Simulation summary

LuTaO4 (lutetium orthotantalate) (No. 115) (at 15 gigapascals) was studied in GGA-PBE, where its ΔV/V0 equals -7.081 %.
Within GGA-PBEsol, CaCu5-type LaCo5 (No. 191) (at 6 gigapascals) is found to have a ΔV/V0 of -3.683 %.
Mo3Ru3P2 (No. 6) (at 6 gigapascals) was studied in GGA-PBEsol, where its ΔV/V0 equals -2.366 %.
Within GGA-PBE, KMnP (P4/nmm) (at 2 GPa) (remark: not the ground state) is found to have a ΔV/V0 of -9.903 %.
Ba3ZrTi2O9 (P4mm) (at 10 GPa) was studied in GGA-PBEsol, where its ΔV/V0 equals -5.201 %.
MnCo3Ni (No. 160) (at 4 gigapascals) was studied in GGA-PBEsol, where its ΔV/V0 equals -1.570 %.
Within GGA-PBEsol, K3NaS2O8 (P-3m1) (at 7.5 GPa) is found to have a ΔV/V0 of -13.48 %.
YbSnWO6 (P4mm) (at 9 GPa) was studied in GGA-PBEsol, where its ΔV/V0 equals -4.439 %.
La2AlRuO6 (P4/mmm) (at 6 GPa) was studied in LDA, where its ΔV/V0 equals -2.458 %.
4H-SiC (P63mc) (at 7.5 GPa) was studied in GGA-PBEsol, where its ΔV/V0 equals -3.120 %.
SrTi2SnS6 (No. 123) (at 2 gigapascals) was studied in GGA-PBEsol, where its ΔV/V0 equals -2.243 %.
ordered In0.6Ga0.4P0.6As0.4 (No. 160) (at 2 gigapascals) was studied in GGA-PBEsol, where its ΔV/V0 equals -2.778 %.
La2SnN2S2 (No. 187) (at 2 gigapascals) was studied in r²SCAN, where its ΔV/V0 equals -2.092 %.
ordered W0.5Mo0.5Te2 (No. 187) (at 1.5 gigapascals) was studied in rev-vdW-DF2, where its ΔV/V0 equals -3.482 %.
Within GGA-PBEsol, MnFeCo6 (P4/mmm) (at 6 GPa) is found to have a ΔV/V0 of -3.829 %.
LaYPt4Ga4 (No. 99) (at 4 gigapascals) was studied in GGA-PBEsol, where its ΔV/V0 equals -2.678 %.
Within PBE+D3(BJ), Si5C3 (No. 160) (at 1 gigapascals) is found to have a ΔV/V0 of -0.760 %.
Within PBE+D3(BJ), CuBiH4 (No. 65) (at 4 gigapascals) is found to have a ΔV/V0 of -7.206 %.
PtNi5Al2 (No. 166) (at 2 gigapascals) was studied in GGA-PBE, where its ΔV/V0 equals -1.052 %.
Within r²SCAN, RuCu9Al2 (No. 164) (at 2.5 gigapascals) is found to have a ΔV/V0 of -1.445 %.
LuLaRu6Si4 (No. 191) (at 4.5 gigapascals) was studied in r²SCAN, where its ΔV/V0 equals -2.205 %.
Within GGA-PBE, ordered CsGeCl1.5Br1.5 (No. 115) (at 2 gigapascals) is found to have a ΔV/V0 of -6.617 %.
Within rev-vdW-DF2, VSn2S6 (No. 164) (at 1 gigapascals) is found to have a ΔV/V0 of -2.929 %.
Within PBE+D3(BJ), ordered GaTe0.5Se0.5 (No. 160) (at 1 gigapascals) is found to have a ΔV/V0 of -3.128 %.
1T-HfSe2 (P-3m1) (at 1 GPa) was studied in PBE+D3(BJ), where its ΔV/V0 equals -2.608 %.
MnFe2Al (No. 139) (at 12 gigapascals) was studied in GGA-PBEsol, where its ΔV/V0 equals -4.625 %.
Within rev-vdW-DF2, Sn4Si4C5Ge3 (P3m1) (at 6 GPa) is found to have a ΔV/V0 of -6.177 %.
ordered CoGe0.25Si0.75 (No. 146) (at 1.5 gigapascals) was studied in GGA-PBE, where its ΔV/V0 equals -0.726 %.
Y2CdSe4 (No. 156) (at 1 gigapascals) was studied in GGA-PBEsol, where its ΔV/V0 equals -2.185 %.
Within GGA-PBEsol, Bi2FeAlO6 (No. 123) (at 4.5 gigapascals) is found to have a ΔV/V0 of -2.168 %.
Cu3PAs (No. 187) (at 4 gigapascals) was studied in GGA-PBEsol, where its ΔV/V0 equals -3.656 %.
ordered BaTi0.5Zr0.5O3 (No. 123) (at 6 gigapascals) was studied in GGA-PBEsol, where its ΔV/V0 equals -3.257 %.